low-density a-InGaZnO<sub>4</sub> (ρ = 5.53 g/cm³), In atom (with a share of the trapped electrons; neighbours O at 2.18, 2.20, 2.22 and 2.25 Å; nearest metal In at 2.80 Å; 2.76 Å from the defect) at interstitial H (charge -1; as a hydroxyl; nearest metals Ga at 2.4 Å, In at 2.6 Å, In at 2.8 Å, Ga at 2.8 Å and In at 2.8 Å)
functional: r2SCAN meta-GGA
remark: such values missed their lab check, which had only other elements; a learned potential made the glass; the structure isn't a minimum in HSE06; metals trap two of the electrons, and in HSE06 such forms are almost never as stable as charge +1; includes a lasting rearrangement of the glass
nuclear quadrupole interaction constant C_Q(¹¹⁵In): -183 MHz
quadrupolar asymmetry: 0.51